formula, space group, case, method, remark, result
cubic Ru, Fm-3m, "in uniaxial strain normal to (100), lateral lattice held", DFT-PBEsol, past the first instability in r2SCAN, true tensile stress (at 9% tensile strain) 36.2 GPa; true tensile stress (at 12% tensile strain) 44.0 GPa; true tensile stress (at 15% tensile strain) 50.2 GPa; true tensile stress (at 18% tensile strain) 54.7 GPa; true tensile stress (at 21% tensile strain) 57.6 GPa; true tensile stress (at 24% tensile strain) 59.0 GPa
Mo, Im-3m, "ordered alloy with Fe substituting for 1 of 16 Mo atoms, neutral Mo15Fe cell of symmetry Pm-3m, in tension along [100], other stresses relaxed", DFT-PBEsol, -, true tensile stress (at 1% tensile strain) 3.63 GPa; true tensile stress (at 2.5% tensile strain) 8.64 GPa; true tensile stress (at 5% tensile strain) 15.9 GPa; true tensile stress (at 7.5% tensile strain) 21.6 GPa; true tensile stress (at 10% tensile strain) 25.5 GPa; true tensile stress (at 11.2% tensile strain) 26.4 GPa
orthorhombic Cu3Sn, Pmmn, "D0a structure, axes b < c < a, in tension along [100], other stresses relaxed", DFT-r2SCAN, -, true tensile stress (at 10.6% tensile strain) 5.78 GPa; true tensile stress (at 11.2% tensile strain) 5.52 GPa; true tensile stress (at 12.5% tensile strain) 5.23 GPa
NiAl, Pm-3m, "under a constant hydrostatic tension of 2 GPa, in tension along [100], other stresses relaxed, stress and strain counted from the hydrostatic state", DFT-r2SCAN, -, true tensile stress (at 30% tensile strain) 19.2 GPa; true tensile stress (at 32.5% tensile strain) 22.6 GPa; true tensile stress (at 35% tensile strain) 25.8 GPa; true tensile stress (at 37.5% tensile strain) 28.8 GPa
cubic NbN, Fm-3m, "under a constant hydrostatic tension of 2 GPa, in tension along [111], other stresses relaxed, stress and strain counted from the hydrostatic state", DFT-r2SCAN, "in r2SCAN the structure is unstable, or nearly so, even before it's strained", true tensile stress (at 45% tensile strain) 97.1 GPa; true tensile stress (at 47.5% tensile strain) 98.4 GPa; true tensile stress (at 50% tensile strain) 98.8 GPa; true tensile stress (at 52.5% tensile strain) 98.8 GPa; true tensile stress (at 55% tensile strain) 98.4 GPa; true tensile stress (at 57.5% tensile strain) 97.4 GPa
ZrAl3, I4/mmm, "D023 structure, in tension along [001], other stresses relaxed", DFT-PBEsol, past the first instability in r2SCAN, true tensile stress (at 15% tensile strain) 20.3 GPa; true tensile stress (at 17.5% tensile strain) 21.2 GPa; true tensile stress (at 18.8% tensile strain) 21.3 GPa; true tensile stress (at 20% tensile strain) 21.2 GPa; true tensile stress (at 22.5% tensile strain) 19.4 GPa
cubic CuZn, Pm-3m, "in tension along [111], other stresses relaxed", DFT-r2SCAN, -, true tensile stress (at 1% tensile strain) 2.47 GPa; true tensile stress (at 2.5% tensile strain) 5.53 GPa
cubic CuI, F-43m, "in tension along [100], other stresses relaxed", DFT-PBEsol, -, true tensile stress (at 1% tensile strain) 0.27 GPa; true tensile stress (at 2.5% tensile strain) 0.73 GPa; true tensile stress (at 5% tensile strain) 1.49 GPa; true tensile stress (at 7.5% tensile strain) 2.32 GPa; true tensile stress (at 10% tensile strain) 3.19 GPa; true tensile stress (at 12.5% tensile strain) 4.11 GPa
cubic AlAs, F-43m, "under a constant hydrostatic tension of 2 GPa, in tension along [111], other stresses relaxed, stress and strain counted from the hydrostatic state", DFT-r2SCAN, -, true tensile stress (at 1% tensile strain) 1.32 GPa; true tensile stress (at 2.5% tensile strain) 3.23 GPa; true tensile stress (at 5% tensile strain) 6.17 GPa; true tensile stress (at 7.5% tensile strain) 8.74 GPa; true tensile stress (at 10% tensile strain) 10.8 GPa; true tensile stress (at 12.5% tensile strain) 12.2 GPa
tetragonal SiO2, P4_12_12, "α-cristobalite structure, in tension along [110], other stresses relaxed", DFT-PBEsol, past the first instability in r2SCAN, true tensile stress (at 7.5% tensile strain) 4.20 GPa; true tensile stress (at 10% tensile strain) 5.73 GPa; true tensile stress (at 12.5% tensile strain) 7.48 GPa; true tensile stress (at 15% tensile strain) 9.96 GPa; true tensile stress (at 15.6% tensile strain) 10.8 GPa; true tensile stress (at 16.2% tensile strain) 11.5 GPa
Hf, P63/mmc, "in tension along [10-10], other stresses relaxed", RPBE, past the first instability in r2SCAN, true tensile stress (at 7.5% tensile strain) 8.38 GPa; true tensile stress (at 10% tensile strain) 9.61 GPa; true tensile stress (at 12.5% tensile strain) 10.2 GPa; true tensile stress (at 15% tensile strain) 10.9 GPa; true tensile stress (at 17.5% tensile strain) 11.4 GPa; true tensile stress (at 20% tensile strain) 11.8 GPa
GaSb, F-43m, "in tension along [111], other stresses relaxed", DFT-PBEsol, past the first instability in r2SCAN, true tensile stress (at 15% tensile strain) 9.62 GPa; true tensile stress (at 17.5% tensile strain) 9.87 GPa; true tensile stress (at 20% tensile strain) 9.59 GPa